DFT results

## bare W(110), C atom (bonded to O and 2 C, and to W of the surface) of intact adsorbed acetylacetone (enol), coverage 0.88 per nm²
PBEsol ΔSCF on r²SCAN+rVV10 geometries results
remark: its lab check passed, but had no case like this
C 1s binding energy (referenced to the Fermi level, calibrated to one measured line): 286.12 eV

## amorphous In-Zn mixed oxide with a molar In-to-Zn ratio of 1:2, In atom (with a share of the trapped electrons; neighbours O at 2.09, 2.30 and 2.31 Å; nearest metal Zn at 2.66 Å; 1.48 Å from the defect) at an O vacancy (charge 0; the missing O was bonded to 2 In and 2 Zn; nearest metals In at 1.5 Å, Zn at 1.9 Å, In at 2.6 Å, Zn at 3.0 Å and Zn at 3.0 Å)
LAK ΔSCF on r²SCAN geometries results
remark: not checked against measurements; a learned potential made the glass
EB(In 3d) − ⟨EB(In 3d, defect-free film)⟩: 0.15 eV

## (10-10) face of AlN whose topmost Al atoms each carry one NH2 and whose topmost N atoms each carry one H, band of the symmetric N-H stretch of hydrogen-bonded NH2 bonded to Al (one mode per cell) at the reacting site after the step N-H* + Hf(NMe2)4 → N-Hf(NMe2)3* + HNMe2, cell area 0.9 nm²
rev-vdW-DF2 results
remark: not checked against measurements; the product may have lower forms
surface-normal component of the infrared intensity per cell: 1.9 km/mol

## dissociation of adsorbed CH2NH2 into adsorbed CH2 and NH2 on the Si-terminated (112) surface of tetragonal WSi2
harmonic transition-state theory on optB88-vdW//rev-vdW-DF2 results
remark: the same calculation in rev-vdW-DF2 missed its lab check on barriers; the surface itself rearranges
common logarithm of the rate constant of the back reaction in s⁻¹ per site, at 300 °C and unit coverages: -4.0

## amorphous SiO2, one Cl2 molecule, at one cell's bottleneck, in a ring of 9 Si and 9 O atoms, centred 2.17 Å from the nearest atom of the undisturbed glass, closest contact Cl to O 2.71 Å
r²SCAN on r²SCAN+rVV10 geometries results
remark: not checked against measurements; a learned potential made the glass
permeation activation energy EP (maximum along the most favorable pathway through the glass, measured from the free gas): 1.70 eV
activation energy for diffusion, from the most stable site to the top of the easiest path through the glass: 1.92 eV

## amorphous InGaZnO4, O atom (neighbours Ga at 1.88 Å (which has 4 O), Zn at 1.97 Å (4 O), In at 2.06 Å (4 O); 2.78 Å from the defect) at an O vacancy (charge +2; the missing O was bonded to 3 In and 1 Ga; nearest metals Ga at 2.1 Å, In at 2.3 Å, In at 2.4 Å, In at 2.5 Å and Zn at 3.1 Å), 1 eV broadening, energy scale calibrated to ZnO's measured peak
r²SCAN with half a core hole results
remark: not checked against measurements; a learned potential made the glass; includes a lasting rearrangement of the glass
O K-edge XAS peak cross-section (1st of 3 peaks): 1.25 Mb
absolute height of the 2nd of 3 peaks in the oxygen K-edge absorption spectrum: 1.02 Mb
O K-edge absorption cross section at the 3rd of 3 peaks: 0.55 Mb

## the gas-phase dissociation Ti(NMe2)2(OH)⁺ → Ti(NMe2)(OH) + NMe2⁺
ωB97M-V//ωB97X-D3(BJ) results
remark: not checked against measurements; a ground state's spin is unsure; the ion is taken intact, though it has a lower isomer
energy of dissociation at 0 K: 6.18 eV

## CH2NH* dissociation into CH2* and NH* on Ru(10-11)
rev-vdW-DF2 results
dTS(C-N), breaking bond: 1.96 Å
modulus of the imaginary harmonic frequency of the transition structure on a rigid slab: 536 cm^-1
net Bader charge of the adsorbate at the transition state: -0.69 e
zero-point vibrational energy correction to the forward reaction barrier: -0.06 eV

## elemental silicon, complex formed by substitutional platinum and substitutional tin, net spin moment: 0 μB for charge 0, 1 μB for charge -1
HSE06 + one-dimensional multiphonon theory results
remark: the spin is unsure; from an extrapolated curve; such values missed their lab check badly, and real capture can be far faster
direct multiphonon electron capture cross-section at 300 K, charge state 0: 4.4e-15 cm²
direct multiphonon electron capture cross-section at 150 K, charge state 0: 7e-15 cm²
direct multiphonon electron capture cross-section at 450 K, charge state 0: 3.2e-15 cm²
electron capture coefficient Cn at 300 K by direct multiphonon capture, initial charge state 0: 9.2e-08 cm³/s
activation energy of the electron capture cross-section near 300 K, charge state 0: -0.02 eV

## the reaction Al(CH3)2Cl* → Al(CH3)2* + Cl* on Al-terminated Al3Ti(110)
harmonic transition-state theory on RPBE//rev-vdW-DF2 results
remark: only an estimate, as no saddle converged
common logarithm of the rate constant of the back reaction in s⁻¹ per site, at 300 °C and unit coverages: 11.5
log10 of the reaction probability per gas-surface collision at 300 °C: -3.0

## interstitial O in amorphous In-Ga-Zn oxide (In:Ga:Zn = 5:1:3), mean over sites, Fermi level at the conduction band minimum, against ½O2
DD-PBE0 results
remark: a learned potential made the glass; not checked against measurements, and a related check on crystals missed
defect formation energy E^f[X^q] for q = 0: 0.87 eV
defect formation energy E^f[X^q] for q = -2: -1.18 eV

## antiparallel two-layer stack with the lower GaSe layer on AbbA sites and the upper ZrSe2 layer on CbA sites, stacking order: bottom → top, anions: uppercase, in-plane lattices: strained to match
HSE06 on r²SCAN+rVV10 geometries results
remark: not checked against measurements
calculated VBM–CBM gap: 1.11 eV

## Mo(C2H5)I3* + H* → MoI3* + C2H6* step on the (110) surface of Mo
RPBE//rev-vdW-DF2 results
remark: this method puts whole depositions too far uphill; a bond is so stretched that an adsorbate may be little more than its pieces
reaction energy at infinite separation of the adsorbed species: -0.06 eV

## initially bare wurtzite ZnO(10-10) after substitution of 1.5 O/nm² by S, reaction O(surface) + H2S(g) → S(surface) + H2O(g), 1.34 nm² surface cell
HSE06//r²SCAN+rVV10 results
remark: not checked against measurements
cumulative average reaction energy up to this coverage, starting from zero: -1.24 eV
average ΔE of reaction over the coverage range from 0.7 per nm² to the present coverage: -1.23 eV

## SiH2F2* dissociation to SiH2F* + F* over the Ru/Si-terminated CsCl-type RuSi(110) slab
rev-vdW-DF2 results
remark: not checked against measurements
reaction energy at infinite separation of the adsorbed species: 0.75 eV

## capture of a free electron by vapor-phase Co(CO)2(NO)(PH3) with dissociation to Co(CO)2(PH3)⁻ + NO
ωB97M-V//ωB97X-D3(BJ) results
remark: not checked against measurements; the double hybrid and the other functionals disagree; spin-contaminated
reaction threshold energy from thermochemistry at 0 K: 0.95 eV